First-principles data

* scandium manganese copper carbide (Sc2MnCuC) in P4/mmm: DFT (r2SCAN) lightness in the CIE L*a*b* color space 70, colour parameter a* 0.00, CIE b* -1, colour coordinate C* (CIELAB) 1
* intermetallic Hf2Ta2Ir in I4/mmm: DFT (r2SCAN) lightness in the CIE L*a*b* color space 77, colour parameter a* 2, CIE b* 1, colour coordinate C* (CIELAB) 2
* titanium niobium arsenide (Ti2NbAs2) in P4/mbm: DFT (r2SCAN) lightness in the CIE L*a*b* color space 76, colour parameter a* 2, CIE b* 5, colour coordinate C* (CIELAB) 5
* NiCu2Zn5 in I4/mmm: DFT (r2SCAN) lightness in the CIE L*a*b* color space 80, colour parameter a* -2, CIE b* -4, colour coordinate C* (CIELAB) 4
* Y3AsSe2 in Immm: DFT (r2SCAN) lightness in the CIE L*a*b* color space 40, colour parameter a* 22, CIE b* -15, colour coordinate C* (CIELAB) 26
* ordered Sr0.25Ca0.75Al2 in R3m: DFT (r2SCAN) lightness in the CIE L*a*b* color space 78, colour parameter a* 8, CIE b* -7, colour coordinate C* (CIELAB) 10
* lanthanum platinum zinc silicide (La2Pt4ZnSi3) in P-4m2: DFT (r2SCAN) lightness in the CIE L*a*b* color space 73, colour parameter a* 0.00, CIE b* 3, colour coordinate C* (CIELAB) 3
* vanadium chromium phosphide (VCrP2) in P-3m1: DFT (r2SCAN) lightness in the CIE L*a*b* color space 73, colour parameter a* 2, CIE b* 2, colour coordinate C* (CIELAB) 3
* intermetallic Sr2Rh2Zn3 in C2/m: DFT (r2SCAN) lightness in the CIE L*a*b* color space 78, colour parameter a* 0.00, CIE b* 4, colour coordinate C* (CIELAB) 4
* Mg3In4Sn in C2/m: DFT (r2SCAN) lightness in the CIE L*a*b* color space 94, colour parameter a* 0.00, CIE b* 0.00, colour coordinate C* (CIELAB) 0.00
* MgFe3Rh4 in R-3m: DFT (r2SCAN) lightness in the CIE L*a*b* color space 82, colour parameter a* -1, CIE b* -2, colour coordinate C* (CIELAB) 2
* intermetallic Ag2Au3Ga2 in C2/m: DFT (r2SCAN) lightness in the CIE L*a*b* color space 89, colour parameter a* 0.00, CIE b* 3, colour coordinate C* (CIELAB) 3
* SrPdPtP in Imm2: DFT (r2SCAN) lightness in the CIE L*a*b* color space 70, colour parameter a* 1, CIE b* -6, colour coordinate C* (CIELAB) 6
* intermetallic Hf3Ti2Sn3 in P63/mcm: DFT (r2SCAN) lightness in the CIE L*a*b* color space 79, colour parameter a* -4, CIE b* 10, colour coordinate C* (CIELAB) 11
* Au5Zn3 in Immm: DFT (r2SCAN) lightness in the CIE L*a*b* color space 88, colour parameter a* 1, CIE b* 10, colour coordinate C* (CIELAB) 10
* HfZr3Sb4 in R3: DFT (r2SCAN) lightness in the CIE L*a*b* color space 74, colour parameter a* -1, CIE b* 2, colour coordinate C* (CIELAB) 2